Computed values

Q: What does HSE06 give for a V_P^{0} center (site 4 of 5) in Ga3Al5P5As3 [Cm] (32-atom cell) (remark: doubtful)?
A: The calculated largest eigenvalue gap in the neighborhood of the Fermi level is 0.636 eV, the total magnetic moment per cell is 0.500 μ_B and the maximum atom-resolved spin moment is 0.051 μ_B.

Q: What does r2SCAN give for the (11-20) surface of TaNiCu [P-6m2] (8.3 Å film)?
A: The γ_surf is 2.60 J/m^2.

Q: What does r2SCAN give for Zr3CoNi2Al3 [P-62m]?
A: The ΔHf is -0.61 eV per atom.

Task: estimate the r2SCAN result for Bi substituting for Pb (site 2 of 2) in Pb6Se5 [C2/m] (1 in 18) (remark: doubtful: the cells may differ in a second way, such as a distortion that only some of them made, so their differences needn't come from the stated change).
Answer: DOS near EF (about ±0.4 eV) 0.216 states/eV per atom

Q: What does GAM give for a Br_O center in antiperovskite Ba3SnO (1 in 8)?
A: The calculated energy separation between the highest filled and lowest empty states is 0.000 eV.

Q: What does r2SCAN give for ordered NiZr0.25Ti0.75 [I4/mmm]?
A: The volume is 14.1 A^3/atom.

Task: estimate the PBEsol+DMFT result for TiNbFe4 [F-43m].
Answer: max. long-lived d moment (PM state) 0.822 μ_B and instantaneous d-shell moment (maximum over sites) 1.999 μ_B

Q: What does r2SCAN give for the (001) surface of Co2Pt4Ni3 [C2/m] (12.8 Å film)?
A: The work function Φ is 4.91 eV.

Q: What does PBEsol give for a Fe_Ni center in Ru3NiAl4 [I4/mmm] (1 in 4)?
A: The a-axis lattice constant is 4.166 angstrom, the unit-cell parameter c is 11.83 angstrom, the doped-site bond distance d_avg, averaged over the 8 nearest neighbours is 2.548 angstrom and the per-atom volume change ΔV/V0 is 0.082 %.

Q: What does PET-MAD-S 1.6 (machine-learned potential) give for Mg3Zr4 [I4/mmm]?
A: The elastic modulus C11 is 88.25 GPa, the elastic modulus C12 is 10.42 GPa, the elastic modulus C13 is 44.01 GPa, the elastic modulus C33 is 76.88 GPa and the elastic modulus C44 is 41.32 GPa.

Task: estimate the BEEF-vdW result for stannite Cu2ZnGeS4 [I-42m].
Answer: calculated energy separation between the highest filled and lowest empty states 0.365 eV

Q: What does r2SCAN give for the (100) surface of TiGeO4 [C2/m] (14.0 Å film)?
A: The γ_surf is 1.29 J/m^2.